[HISS] SrMg2As2 (11-20) (#164), 8.8 Å thin film: ionization energy = 4.82 eV
[SOGGA] Na3AuO2 (100) (#136), 14.5 Å thin film: ionization energy = 3.40 eV
[HSE06] CdHg4SSe4 (010) (#44), 6.5 Å thin film: ionization energy = 5.76 eV
[r2SCAN] Ga2Ge2O7 (010) (#14), 4.9 Å thin film: ionization energy = 7.98 eV
[rev-vdW-DF2] Ga2SeS (#164), two-dimensional crystal, 1-layer-thick film (remark: doubtful): ionization energy = 6.12 eV
[vdW-DF2] KBa2BiO5 (100) (#71), 8.6 Å thin film: ionization energy = 3.88 eV
[MS1] Zr3Ti2S10 (#12), two-dimensional crystal, 2 monolayers: ionization energy = 6.50 eV
[HSE06] Pb4SnSe2Te3 (010) (#44), 12.6 Å thin film: ionization energy = 4.62 eV
[HSE06] SrCO3 (010) (#11), 10.1 Å thin film: ionization energy = 7.23 eV
[PBEsol] RbLiRuF6 (11-20) (#149), 10.6 Å thin film: ionization energy = 5.95 eV
[r²SCAN-L] WTiO4 (001) (#4), 15.2 Å thin film: ionization energy = 6.00 eV
[HSE06] KLaSSe (11-20) (#160), 8.6 Å thin film: ionization energy = 5.01 eV
[HSE06] ramsdellite-type TiO2 (100), 4.7 Å thin film: ionization energy = 9.17 eV; vs lab value: TiO2 (phase not stated): ionisation energy = 7.3 eV
[HSE06] InGaPSb (Cm), (010) surface, 10.6 Å film: ionization energy = 5.22 eV
[r2SCAN] MgPbF6 (11-20) (#148), 13.3 Å thin film: ionization energy = 9.66 eV
[HSE06] NaLi2AsO4 (010) (#31), 10.4 Å thin film: ionization energy = 7.37 eV
[HSE06] Mg2CdO3 (010) (#9), 5.0 Å thin film: ionization energy = 6.18 eV
[PBEsol] Ga2O3 (100) (#60), 11.0 Å thin film: ionization energy = 6.61 eV
[rev-vdW-DF2] BiSb3Te6 (#6), two-dimensional crystal, 2 monolayers: ionization energy = 5.01 eV
[MGGAC] CuInS2, (010) surface slab, around 8 Å in thickness, indices relative to the ordered structure's axes, outermost S exchanged for Te: ionization energy = 5.53 eV
[mBEEF] K2MgGeS4 (100) (#121), 11.4 Å thin film: ionization energy = 6.57 eV
[HLE17] Al5P3As2 (100) (#5), 13.2 Å thin film: ionization energy = 6.15 eV
[HISS] Cd2GeSe4 (101) (#121), 10.5 Å thin film: ionization energy = 6.78 eV
[EV93] Mo3S2Se4, two-dimensional crystal (remark: doubtful): ionization energy = 4.87 eV